1. underdense amorphous InGaZnO4 of density 5.53 g/cm³, Zn atom (bonded to 4 O; to 5 O without the defect; 2.61 Å from the defect) at an O vacancy holding one H (charge +1; as H on metal; the missing O was bonded to 1 In, 1 Ga and 2 Zn; nearest metals Ga at 1.9 Å, Zn at 2.0 Å, In at 2.3 Å, Zn at 2.6 Å and Ga at 3.5 Å): r²SCAN (remark: such values missed their lab check; a learned potential made the glass) ⁶⁷Zn C_Q -8.5 MHz, asymmetry ηQ of the quadrupole coupling tensor 0.19